Computed values

initially bare InP(110), after adsorbing 12.2 Br per nm², 1.47 nm² cell; r²SCAN+rVV10 (remark: a rebuilt layer, which a real surface needn't reach; from a provisional projection); mean ICOHP of the intact back bonds to P before the modification (surface In bonded to 1 Br of the added atoms): -4.33 eV; mean ICOHP of the intact back bonds to P after the modification (surface In bonded to 1 Br of the added atoms): -4.12 eV
aqueous cleavage of the Sn-O bond of Sn(CH3)2(OH)-OSn(OH)2CH3 (a cluster model of a tin-oxo resist) by acid hydrolysis with H3O⁺, 3 further explicit waters, etchant at 1 mol/L, hydrolysis; ωB97M-V/SMD//B3LYP-D4 (remark: this method missed its lab check; rough, as its top isn't a saddle; the metal has fewer neighbors than in many solids, so may react far more easily than its film; the metal may hold too few waters; ωB97M-V's barriers on metals are below measured ones; forms with a further bridge, which can be much lower, were left out); Gibbs energy barrier at 25 °C (largest rise from the reactants or any minimum reached first): 31.6 kJ/mol; log10 of the Eyring rate per bond in s⁻¹ (25 °C, 1 mol/L of etchant): 7.3
α-cristobalite SiO2(101) surface with 2.4 OSi(CH3)3 and 2.4 OH groups per nm², Sn atom (bonded to 4 Cl, and to O of the surface) of intact adsorbed SnCl4, coverage 0.61 per nm²; HSE06 ΔSCF on r²SCAN+rVV10 geometries (remark: not checked against measurements; one of several forms of this termination; less sure, as electrons probably drifted into a level that the hole pulls down); core-level Sn 3d5/2 binding-energy shift (relative to Sn bonded to 4 Cl in gaseous SnCl4): -1.73 eV
adsorbed SiH2CH3 on Ni–Si-terminated NiSi(010) (lattice constants ordered b < a < c); r²SCAN+rVV10//rev-vdW-DF2 (remark: the same calculation in rev-vdW-DF2 missed its lab check; a bond is so stretched that an adsorbate may be little more than its pieces; some starts fell apart, so it may be short-lived); formation energy (against CH4(g), SiH4(g) and H2(g)): -1.17 eV
ZnTe (F-43m) with Br on 1.56% of the Te sites (2.8×10²⁰ cm⁻³), periodic array of neutral dopants, at the undoped r2SCAN+rVV10 lattice, site symmetry -43m; r2SCAN meta-GGA (remark: not checked against measurements); mean nearest-neighbor distance of Br: 2.717 Å; displacement of Br from the lattice site: 0.00 Å; mean nearest-neighbor distance of the replaced atom in the undoped host: 2.633 Å
CH* on Al/Cu-terminated η2-CuAl(001) (b < c < a), 1.23 nm² cell; optB88-vdW//rev-vdW-DF2 (remark: not checked against measurements); mean formation energy per adsorbate (0.8 per nm², against CH4(g) and H2(g)): 1.30 eV; mean formation energy per adsorbate (4.1 per nm², against CH4(g) and H2(g)): 1.36 eV
wurtzite GaN in P63mc, hexagonal, Sc_Ga–H_i, in its lowest form at each charge; HSE06 hybrid DFT (remark: not checked against measurements); lowest principal value of the elastic dipole (positive if it expands the crystal) (charge -1, Fermi level at the valence band top): 9.7 eV; middle principal value of the elastic dipole (positive if it expands the crystal) (charge -1, Fermi level at the valence band top): 10.4 eV; highest principal value of the elastic dipole (positive if it expands the crystal) (charge -1, Fermi level at the valence band top): 13.2 eV
the reactant complex of the gas-phase protolysis Hf(N(CH3)2)3Cp + N2H4 → Hf(N(CH3)2)2(NH2NH)Cp + HN(CH3)2, singlet; r²SCAN-D4//ωB97X-D3(BJ) (remark: not checked against measurements); enthalpy at 298 K relative to the separated reactants: -39.6 kJ/mol
wurtzite ZnO in P63mc, hexagonal, Te_O defect, net spin 1 μB at charge +1 and 0 μB at charge 0; r2SCAN meta-GGA (remark: such values missed their lab check); effective phonon energy (charge +1, along the +1/0 configuration coordinate): 19 meV; relaxation energy (charge 0, from the geometry of charge +1): 0.50 eV; Huang Rhys factor (charge 0, from the geometry of charge +1): 16; effective phonon energy (charge 0, along the +1/0 configuration coordinate): 22 meV; emission width at 0 K (electron capture at charge +1): 0.34 eV
non-crystalline GeSe, one H2 molecule, at one cell's bottleneck, centred 2.4 Å from the nearest atom of the undisturbed glass, closest contact H to Se 2.49 Å; r²SCAN+rVV10 (remark: not checked against measurements; a learned potential made the glass; the top is approximate, as no saddle converged); barrier to permeation (highest point of the easiest path through the glass, relative to the free gas): 0.30 eV; barrier to diffusion (highest point of the easiest path through the glass, relative to the lowest site): 0.43 eV; zero-point correction to the barrier to permeation: 0.08 eV
4H-SiC, complex of a silicon antisite on the carbon site and a vanadium substitutional on silicon, 4H polytype, charge 0, spin 1/2, on the quasi-cubic site of C and the quasi-cubic site of Si, about C1 symmetry, nucleus: Si with 3 Si at 2.18 to 2.19 Å and 1 V at 2.28 Å, part of the defect, 2.28 Å from the atom with the most spin; r²SCAN on HSE06 geometries; net spin on the atom (in its Voronoi cell): -0.006 electrons
amorphous In-Ga oxide (In:Ga = 1:5), hydroxyl's O at interstitial H (charge +1); r²SCAN with a full core hole (remark: such values missed their lab check; a learned potential made the glass; some sites include a lasting rearrangement of the glass); onset of the O K-edge absorption (where the cross-section reaches 0.25 Mb, with 1 eV broadening, calibrated to ZnO's measured peak, mean over the 9 sites where it's bonded to 1 In and 1 Ga): 533.69 eV; onset of the O K-edge absorption (where the cross-section reaches 0.25 Mb, with 1 eV broadening, calibrated to ZnO's measured peak, mean over the 4 sites where it's bonded to 1 In and 2 Ga): 533.87 eV; centroid of the O K-edge absorption (over 528 to 548 eV, with 1 eV broadening, calibrated to ZnO's measured peak, mean over 32 sites): 539.66 eV; centroid of the O K-edge absorption (over 528 to 548 eV, with 1 eV broadening, calibrated to ZnO's measured peak, lowest of 32 sites): 539.08 eV; centroid of the O K-edge absorption (over 528 to 548 eV, with 1 eV broadening, calibrated to ZnO's measured peak, highest of 32 sites): 539.95 eV; scatter (1σ) of the centroid of the O K-edge absorption (over 32 sites): 0.19 eV
hexagonal WC in P-6m2, hexagonal, WC-type structure, in shear on (11-20) along [0001], other stresses relaxed; r2SCAN meta-GGA; strain energy (at 1.4% shear strain): 2.0 meV/atom; strain energy (at 3.5% shear strain): 12.6 meV/atom; strain energy (at 7% shear strain): 49.4 meV/atom; strain energy (at 10.5% shear strain): 108.3 meV/atom; strain energy (at 14% shear strain): 185.3 meV/atom; strain energy (at 17.5% shear strain): 274.6 meV/atom
amorphous mixed oxide of indium, gallium and zinc in the atomic proportions 2:3:1, O atom (bonded to 1 In, 1 Ga and 1 Zn; 3.18 Å from the defect) at interstitial H (charge -1; as H on metal; nearest metals Ga at 1.7 Å, Zn at 1.7 Å, Ga at 2.5 Å, In at 3.5 Å and In at 3.6 Å); r2SCAN meta-GGA (remark: not checked against measurements; a learned potential made the glass; usually not the lowest form at this charge; includes a lasting rearrangement of the glass; without the cell's charged background, about 0.2 eV higher per unit of positive charge; with the core hole its sign may differ); initial-state O 1s binding-energy shift (relative to its element's mean in the defect-free film): 0.02 eV; initial-state O 1s binding-energy shift (relative to the same atom without the defect): 0.08 eV
bare Ta(110), reaction Cl* + SiMe3* → SiMe3Cl (ligand's removal by a reducing agent's fragment; following SiMe3Cl → SiMe3* + Cl*; the grafted Si is bonded to three Ta of the surface), 1.23 nm² cell; RPBE//r²SCAN+rVV10 (remark: not checked against measurements); activation barrier: 1.69 eV; overall barrier (largest rise from any state to a later one, desorption included): 1.69 eV
cubic Y2O3, Ge_Y–O_i, charge 0, spin 1/2, on the Y site with 6 O at a mean 2.28 Å, about C1 symmetry, nucleus: O with 3 Y at 2.17 to 2.44 Å and 1 O at 2.19 Å, part of the defect and with the most spin; HSE06 hybrid DFT (remark: this charge is never the stable one); isotropic ¹⁷O hyperfine coupling a: -47.1 MHz; axial ¹⁷O hyperfine coupling b (A∥ = a + 2b): -121 MHz; quadrupole coupling eQVzz/h of ¹⁷O: -12.6 MHz; field-gradient asymmetry η: 0.15; net spin on the atom (in its Voronoi cell): 0.768 electrons; net s spin on the atom (in its PAW sphere): 0.011 electrons
Al3Zr in I4/mmm, free-standing 1.94 nm thick (001) film, D023 structure, 13 atomic layers, both faces Al-terminated and cut 2.14 Å above the next Al/Zr layer; PBEsol on rescaled r²SCAN geometries (remark: this method missed its lab check on elements' work functions); work function: 4.21 eV
Ru(0001), with a quarter layer of O in hcp hollows (2×2), Cl atom (in Cl3Si; bonded to Si; Cl-Si 2.05 Å) of the adsorbed product of the step Si2Cl6 → SiCl3* + SiCl3* (SiCl3 = trichlorosilyl), coverage 0.99 per nm²; r²SCAN ΔSCF on r²SCAN+rVV10 geometries (remark: not checked against measurements; the product may have lower forms); core-level Cl 2p3/2 binding-energy shift (relative to Cl bonded to Si in gaseous Si2Cl6, after adding the adsorbate-free surface's work function): -1.88 eV; initial-state part of the Cl 2p3/2 shift (relative to Cl bonded to Si in gaseous Si2Cl6, after adding the adsorbate-free surface's work function): -0.01 eV; final-state (screening) part of the Cl 2p3/2 shift (relative to Cl bonded to Si in gaseous Si2Cl6, after adding the adsorbate-free surface's work function): -1.87 eV
Si_2O≡Si dangling bond near the Si(001)/HfSiO4 interface, 0.7 Å into the Si from interface 1, the upper (001) face of Si against HfSiO4, total charge 0, reaction: Si-H + H′2 → Si-H′ + HH′; r²SCAN+rVV10 + transition-state theory with a kT/h prefactor (remark: one path at one site in one model; the same calculation in HSE06 missed its lab check); log10 of the zero-point-corrected forward rate per second (at 125 °C): -13.9; log10 of the zero-point-corrected forward rate per second (at 400 °C): -2.7
amorphous La2Si2O7, one Ne atom, at one cell's lowest site, centred 2.55 Å from the nearest atom of the undisturbed glass, closest contact Ne to O 2.59 Å, at rest; r²SCAN+rVV10 (remark: a learned potential made the glass); Bader charge of Ne: -0.04 e; largest displacement of an atom of the glass: 0.10 Å; strain energy of the glass: 0.03 eV
cubic GaAs in F-43m, cubic, As replacing Ga at the As-core 60-degree full dislocation, Burgers vector 1/2⟨110⟩, line along ⟨110⟩, glide plane (111), core structure: glide set, with a 5/7 ring and a single period, one defect per 16.0 Å of line; r2SCAN meta-GGA (remark: not checked against measurements); transition level above the bulk valence band (+2/0, at the core): 0.34 eV; transition level above the bulk valence band (+2/+1, in the bulk): 0.22 eV; transition level above the bulk valence band (+1/0, in the bulk): 0.61 eV
amorphous In-Zn oxide (In:Zn = 5:1), In atom (bonded to 5 O and 1 H; to 5 O without the defect; 1.98 Å from the defect) at interstitial H (charge -1; as H on metal; nearest metals Zn at 1.7 Å, In at 2.0 Å, Zn at 2.5 Å, Zn at 3.2 Å and In at 3.3 Å); HSE06 on r²SCAN geometries (remark: such values missed their lab check, which had only other elements; a learned potential made the glass; usually not the lowest form at this charge); quadrupole coupling C_Q of ¹¹⁵In: -139 MHz
Rh(100) surface with adsorbed Rh(acac)3, acac: acetylacetonate; detailed balance with unit sticking on r²SCAN+rVV10//rev-vdW-DF2 (remark: the same calculation in rev-vdW-DF2 missed its lab check on binding energies); log10 of the desorption rate constant in s⁻¹ (200 °C): -18.3; log10 of the desorption rate constant in s⁻¹ (300 °C): -11.2; log10 of the desorption rate constant in s⁻¹ (400 °C): -6.4
HfZrO4 in Pc, monoclinic, N_O–Sr_Hf, polar orthorhombic phase, Hf and Zr in alternate (001) planes, charge 0, spin 1/2, on the O site with 2 Hf and 1 Zr at a mean 2.11 Å, about C1 symmetry, nucleus: Zr with 6 O at 1.99 to 2.26 Å and 1 N at 2.19 Å, 2.19 Å from the atom with the most spin; HSE06 hybrid DFT; quadrupole coupling eQVzz/h of ⁹¹Zr: -35.3 MHz; field-gradient asymmetry η: 0.38; net spin on the atom (in its Voronoi cell): -0.010 electrons; net s spin on the atom (in its PAW sphere): -0.002 electrons; net p spin on the atom (in its PAW sphere): -0.001 electrons; net d spin on the atom (in its PAW sphere): -0.008 electrons